| crystal | system | functional | remark | result |
|---|---|---|---|---|
| Ga(NMe2)3 adsorbed on hydroxylated β-Ga2O3(010), with 5.8 terminal OH and 5.8 bridging OH per nm² | coverage 0.73 per nm², reacted: GaC6H19N3 (with H from the surface, on Ga and O) | RPBE-D3//r2SCAN+rVV10 | not checked against measurements; counts from the monomer, though the vapour can be largely dimers; other products may be lower | reactive chemisorption energy, gas-phase reference (negative = exothermic) -2.36 eV |
| gas-phase electron-impact dissociative ionization CFBrI₂ + e⁻ → I⁺ + CFBrI + 2e⁻ | - | CCSD(T)//ωB97X-D3(BJ) | - | minimum energy thermochemically required for the reaction at 0 K 12.07 eV |